MgAl2TeO6 (C2/c)
functional: DFT-r2SCAN
electron effective mass m_e* at 12° from c: 0.98 m0
electron m* (∥ b): 1.2 m0
electron mass in a direction 12° away from the perpendicular to the b–c plane: 3.5 m0